compound & space group & case & method & remark & result \\
\hline
hexagonal ZrB2 & #191 & vanadium interstitial migration & optB86b-vdW on r²SCAN geometries & not checked against measurements; may not be converged with the cell's size & solution energy at the highest saddle point, relative to bulk V 10.87 eV \\
hexagonal Hf & #194 & Ag interstitial migration & PBEsol on r²SCAN geometries & not checked against measurements & solution energy at the highest saddle point, relative to bulk Ag 3.56 eV \\
tetragonal Ta & #136 & Ni interstitial migration & optB86b-vdW on r²SCAN geometries & not checked against measurements; a lower path may be missing & solution energy at the highest saddle point, relative to bulk Ni 2.34 eV \\